First-principles data

N_O near the a-HfO2/a-InGaZn4O7 interface, 1.7 Å into the amorphous HfO2 from interface 2, at a site bonded to 3 Hf
functional: HISS
remark: one site in one model; a metastable level in HSE06; includes a wider rearrangement of the stack; not converged with the cell's size; its depth differs with its charge; the same calculation in HSE06 missed its lab check
(+3/+2) charge transition level above the VBM of amorphous InGaZn4O7: 2.62 eV
(+2/+1) charge transition level above the VBM of amorphous InGaZn4O7: 2.09 eV